Computed values

rev-vdW-DF2 run on cyclo[C(CH3)(CHC(CH3)(O))OSi] adsorbed on Rh(100) finished: net QTAIM charge on the adsorbate = 0.32 e, work function change upon adsorption at one adsorbate per 1.16 nm² = -0.45 eV, top harmonic vibrational frequency of the adsorbed species = 3044 cm-1